Calculated properties

formula & space group & system & method & result \\
\hline
CrCaOS & No. 36 & - & DFT-PBEsol & density of states N(E) averaged over approximately E$_{F}$ ± 0.4 eV 0.561 states/eV per atom; polycrystalline shear modulus in the Voigt-Reuss-Hill approximation 27.91 GPa; Young's modulus E in the Hill approximation 74.63 GPa; largest local magnetic moment (spin contribution) 2.427 Bohr magnetons; Poisson's ratio from the Hill-averaged bulk and shear moduli 0.337; speed of sound (longitudinal, polycrystalline) 5.646 km/s \\
α-strontium metasilicate & No. 15 & -1.6% biaxial strain in the (100) plane & r2SCAN50 & calculated lowest direct band-gap energy E$_{dir}$ 9.781 eV \\